Simulation summary

At the r2SCAN ΔSCF on r2SCAN+rVV10 geometries level, a surface Rh atom (bonded to H and 9 Rh, and to P of the adsorbate; 0.1 Å above the adsorbate-free surface's top heavy atom; one of 2 alike) beside reacted PH3 (split into HP (on Rh) and 2 × H (on Rh)) on bare Rh(111) slab (coverage 1.01 × 10¹⁴ cm⁻²) (remark: its lab check passed, but had no case like this; other products may be lower) shows an EB(Rh 3d5/2) (EF = 0, calibrated to one experimental line) of 307.18 eV, a XPS chemical shift of Rh 3d5/2 from the substrate component of -0.04 eV, a ΔBE_initial(Rh 3d5/2) vs. substrate peak of -0.31 eV and a ΔBE_final(Rh 3d5/2) vs. substrate peak of 0.27 eV.